{"formula": "near-interface oxygen vacancy in a-Y2O3/a-SiO2", "case": "d = 3.7 Å from interface 1 into a-Y2O3, local coordination 3 × Y", "xc": "HISS", "remark": "one site in one model; shallow levels aren't counted; a lower structure may be missing", "stable charge state at the VBM of amorphous Y2O3 [e]": 2, "most stable charge state when EF lies at the CBM of a-Y2O3 [e]": 0.00}